Simulation summary

Co7Mo3W2Nb (R3m), neutral vacant cobalt site (next to 5 Co, 4 Mo and 3 W), 52-atom supercell, elemental reference states by MACE-MPA-0 (machine-learned potential) → E_f 2.1 eV
SnGaNi (F-43m), germanium substitutional on gallium, substituted fraction x = 1/8 by PBEsol → energy of substitution 0.2 eV
CuHfSc (I4mm), (110) surface plane, 4.4 Å thick layer by HSE06 → work function 3.4 eV
CuIr2Ta (P4/mmm), neutral tantalum-on-copper antisite, simulation box of 32 atoms by HISS → average DOS within approximately ±0.4 eV of the Fermi level 0.286 states/eV per atom
BaPd3Ga2 (P6/mmm), Cd substituting for Ga, 1 in 12 by PET-OMAD-S (machine-learned potential) → energy of substitution 0.7 eV
SnHfS2Te2 (P3m1), bismuth substitutional on tellurium (site 4 of 4), substituted fraction x = 1/12 by r²SCAN+D3(BJ) → unit-cell parameter a 3.808 Å, unit-cell parameter c 25.57 Å, mean dopant–neighbour distance over the 3 closest atoms 2.979 Å, relative change in volume per atom -0.607 %
NbWV2S8 (Pmm2), neutral S vacancy (next to 1 V and 2 W), 24-atom cell by PBEsol+DMFT → largest screened d-shell local moment in the paramagnetic phase 0.756 μ_B, largest instantaneous d-shell moment m_inst 1.915 μ_B
AlOs (Pm-3m), (110) surface plane, 8.5 Å thick layer by optB88-vdW → work function 5.1 eV
TeO3, nitrogen substitutional on oxygen in a sheet, substituted fraction x = 1/24 by PBEsol → ionisation energy 8.6 eV
ScHf2ZrN4 (P2/m), neutral Zr vacancy, 32-atom cell by HSE06 → average DOS within approximately ±0.4 eV of the Fermi level 0.194 states/eV per atom
PdSc3O (I4/mcm) by PBEsol → formation enthalpy -1.7 eV per atom
Al3PtY3Si2 (P-62m) by PBEsol → lowest zone-center optical phonon frequency (negative if imaginary) 110.0 cm^-1
NiCu11Sn4 (Pmm2), neutral Sn-on-Cu antisite (site 2 of 6), 32-atom cell, from the pure elements by PET-OMat-S (machine-learned potential) → E_f 1.1 eV
Ga3Pt4Ba2Sb (C222) by WC → average DOS within approximately ±0.4 eV of the Fermi level 0.423 states/eV per atom
NiCo2Fe2 (R3m), (11-20) surface plane, 4.9 Å thick layer by r²SCAN → average nearest-neighbor distance ⟨dNN⟩ 2.352 Å, distance between the top and bottom atomic planes of the slab 3.936 Å, shortest interatomic distance 2.311 Å
PtLa4SeS2 (P2/m), neutral vacant lanthanum site (next to 1 Pt, 3 S and 2 Se), simulation box of 32 atoms by HSE06 → average DOS within approximately ±0.4 eV of the Fermi level 0.522 states/eV per atom